DFT results

We ran LDA (VWN) on cubic Ti4Si3C in Pm-3m, no. 221 (remark: doubtful: it includes the strain energy of another functional's geometry) and found that its mixing energy relative to TiC and TiSi in the Fm-3m structure is 300.9 meV per atom.